According to HSE06 (partly with r2SCAN force constants) + T-matrix and Boltzmann transport, substitutional scandium on the gallium site in indium gallium zinc oxide (ZnInGaO$_4$) [#160] (ordered structure, neutral defects, concentration 1 × 10²⁰ cm⁻³, directionally averaged) (remark: the same calculation in r2SCAN missed its lab check; the real, disordered material conducts heat much less well; probably a little high, from the phonon mesh) has a reduction in lattice thermal conductivity at 300 K of 2.1 % and a thermal resistivity increment ΔW (300 K) of 0.86 m K/kW.
At the DFT-r2SCAN level, the CsCl-type IrAl(110) / 3.2 O atoms per nm² / CsCl-type IrAl(110) junction (listed from the bottom up, close-packed rows parallel) (remark: this method missed its lab check; an idealized interface; the parted faces rebuild) shows a W$_{sep}$,min of 3.75 J/m^2.
At the ωB97M-V//ωB97X-D3(BJ) level, the gas-phase dissociative electron attachment e⁻ + Mo(NtBu)2(OH) → Mo(NtBu)(OH) + NtBu⁻ (remark: not checked against measurements) shows a thermochemical onset at 0 K of 4.07 eV.
At the r2SCAN+rVV10//rev-vdW-DF2 level, MoOBr$_2$ adsorbed on the Mo(321) surface (remark: the same calculation in rev-vdW-DF2 missed its lab check; a pose with a barely broken bond is lower; some starts fell apart, so it may be short-lived) shows an adsorption energy (negative values indicate binding) of -6.77 eV and a formation energy relative to Mo(s), HBr(g), H$_2$O(g) and H$_2$(g) of -5.98 eV.